{"compound": "aminated monoclinic HfO2(001) with 3.8 × 10¹⁴ cm⁻² bridging NH2 and 3.8 × 10¹⁴ cm⁻² bridging OH", "system": "reaction C4H9S* + H* → BuSH at a full inhibitor layer of butanethiol (bound by BuSH + NH2* → C4H9S* + NH3; 3.8 per nm²), simulation cell cross-section 1.06 nm²", "method": "HSE06-D3(BJ)//r2SCAN+rVV10", "remark": "r2SCAN+rVV10 missed its lab check on layers' densities and losses; the slab has a lower form", "ΔEr (products adsorbed on the surface) [eV]": 0.72, "E_rxn, separated final state [eV]": 2.06, "by-product desorption energy [eV]": 1.34}